{"compound": "ordered Hf0.5Zr0.5", "space_group": "No. 12", "method": "r2SCAN", "interband part of Im ε(ω) at a photon energy of 3 eV": 18, "interband part of Im ε(ω) at a photon energy of 5 eV": 7.1}
{"compound": "Al16Ni3Hf4", "space_group": "No. 123", "method": "r2SCAN", "interband part of Im ε(ω) at a photon energy of 3 eV": 17, "interband part of Im ε(ω) at a photon energy of 5 eV": 11}
{"compound": "Zn2Pt3Rh3", "space_group": "No. 47", "method": "r2SCAN", "interband part of Im ε(ω) at a photon energy of 0.5 eV": 109, "interband part of Im ε(ω) at a photon energy of 0.75 eV": 66, "interband part of Im ε(ω) at a photon energy of 1 eV": 60, "interband part of Im ε(ω) at a photon energy of 1.25 eV": 55, "interband part of Im ε(ω) at a photon energy of 1.5 eV": 44, "interband part of Im ε(ω) at a photon energy of 2 eV": 21}
{"compound": "Ni4Fe", "space_group": "No. 87", "method": "r2SCAN", "interband part of Im ε(ω) at a photon energy of 0.5 eV": 64, "interband part of Im ε(ω) at a photon energy of 0.75 eV": 41, "interband part of Im ε(ω) at a photon energy of 1 eV": 32, "interband part of Im ε(ω) at a photon energy of 1.25 eV": 34, "interband part of Im ε(ω) at a photon energy of 1.5 eV": 33, "interband part of Im ε(ω) at a photon energy of 2 eV": 24}
{"compound": "Zn14AuAg", "space_group": "No. 38", "method": "r2SCAN", "interband part of Im ε(ω) at a photon energy of 0.5 eV": 107, "interband part of Im ε(ω) at a photon energy of 0.75 eV": 43, "interband part of Im ε(ω) at a photon energy of 1 eV": 50, "interband part of Im ε(ω) at a photon energy of 1.25 eV": 69, "interband part of Im ε(ω) at a photon energy of 1.5 eV": 60, "interband part of Im ε(ω) at a photon energy of 2 eV": 33}
{"compound": "IrRuTaSc", "space_group": "No. 216", "method": "r2SCAN", "interband part of Im ε(ω) at a photon energy of 3 eV": 20, "interband part of Im ε(ω) at a photon energy of 5 eV": 15}
{"compound": "Al3Cu2Ba", "space_group": "No. 63", "method": "r2SCAN", "interband part of Im ε(ω) at a photon energy of 0.5 eV": 38, "interband part of Im ε(ω) at a photon energy of 0.75 eV": 22, "interband part of Im ε(ω) at a photon energy of 1 eV": 27, "interband part of Im ε(ω) at a photon energy of 1.25 eV": 35, "interband part of Im ε(ω) at a photon energy of 1.5 eV": 33, "interband part of Im ε(ω) at a photon energy of 2 eV": 26}
{"compound": "Sn3GaPd12", "space_group": "No. 123", "method": "r2SCAN", "interband part of Im ε(ω) at a photon energy of 0.5 eV": 27, "interband part of Im ε(ω) at a photon energy of 0.75 eV": 30, "interband part of Im ε(ω) at a photon energy of 1 eV": 33, "interband part of Im ε(ω) at a photon energy of 1.25 eV": 48, "interband part of Im ε(ω) at a photon energy of 1.5 eV": 52, "interband part of Im ε(ω) at a photon energy of 2 eV": 32}